DFT results

| formula | space group | theory | result |
|---|---|---|---|
| palladium mercury arsenide Pd<sub>5</sub>HgAs | P4/mmm | DFT-r2SCAN | density 11.75 g/cm³; energy above competing phases -36 meV/atom; cohesive energy 3.74 eV/atom; states at Fermi level 0.35 per eV per atom |
| K<sub>2</sub>Na<sub>2</sub>Gd<sub>4</sub>Nb<sub>2</sub>O<sub>13</sub> | C2/c | DFT-r2SCAN | density 5.64 g/cm³; energy above competing phases -7 meV/atom; cohesive energy 6.12 eV/atom |